DFT results

| crystal | symmetry | method | result |
|---|---|---|---|
| ThCo2Ge2 | I4/mmm | r2SCAN | mean interband ε2 from 800 to 2500 nm 16 |
| InSnSe3 | P-31m | HSE06 | calculated least direct gap 1.29 eV; calculated band gap with spin-orbit coupling 0.71 eV; calculated least direct gap with spin-orbit coupling 1.17 eV |